Simulation summary

Calculations on an O atom (bonded to 4 Zn; 3.91 Å from the defect) at interstitial H (charge +1; as a hydroxyl; nearest metals Zn at 2.4 Å, In at 2.6 Å, Ga at 2.6 Å, In at 2.8 Å and In at 2.9 Å) in a-InGaZnO<sub>4</sub> (cooling rate 270 K/ps) with LAK on r2SCAN geometries (remark: such values missed their lab check; a learned potential made the glass) yield a ¹⁷O NMR quadrupolar coupling parameter C_Q of 2.20 MHz.